{"formula": "Ge on Ga's site with added H near the interface of Si3N4 on the polar faces of GaN", "case": "3.2 Å from the Si3N4/Ga-face GaN(0001) interface (interface 1), on the GaN side", "xc": "TASK", "remark": "one site in one model; the passivant doesn't stay bonded at the defect; the same calculation in HSE06 missed its lab check", "transition level above valence band of GaN (+2/0) [eV]": 2.08}